* Y2GaAlN4 [C2/m, no. 12]: DFT-PBEsol V/N 11.5 Å³ per atom
* Ba3LaAg4 [R-3m, no. 166]: DFT-r2SCAN density 6.365 g/cc, nearest-neighbor distance averaged over all atoms 3.335 Å, a 5.628 Å, c 28.02 Å, Ba-site bond length averaged over the 8 nearest neighbours 3.504 Å
* Fe6InSi [R-3m]: SevenNet-l3i5 (machine-learned potential) lowest zone-centre optic mode frequency (negative when imaginary) 79.51 cm^-1
* HfZrPtTe6 [P3m1, no. 156]: TPSS N(E) within ~0.2 eV of EF 0.288 states/eV per atom
* SiP2O6F2 [P-3, no. 147], under biaxial strain of +1.5% in the (0001) plane, other dimensions fixed: PBE0 calculated direct gap Eg,dir 9.369 eV
* YTaN2O [Pmc21, no. 26], P = 20 GPa: DFT-PBEsol hole effective mass (harmonic mean over directions) 0.618 m0
* Hf2Cr2AlC3 [P63/mmc, no. 194]: DFT-r2SCAN magnetic moment per atom 0.50 μB/atom
* K2ZrF4Br2 [I4/mmm, no. 139]: DFT (LDA) incompressibility 26 GPa
* C7H8S [P21], at 2 GPa: HSE06+D3 d_max from H to its first coordination shell 1.345 Å, volumetric strain -13.54 %
* ScGe2GaTe5 [P3m1, no. 156]: r²SCAN+rVV10 (remark: doubtful: two programs disagree under rev-vdW-DF2) c 16.91 Å
* Rh2Co7Ni [P3m1, no. 156], P = 20 GPa: DFT-PBEsol V/N 10.4 Å³ per atom
* Au2SiSTe2 [I4mm, no. 107]: DFT-PBEsol density 8.778 g/cc, nearest-neighbor distance averaged over all atoms 2.551 Å, a 3.832 Å, c 18.27 Å, mean radius of the first coordination shell around the gold site 2.773 Å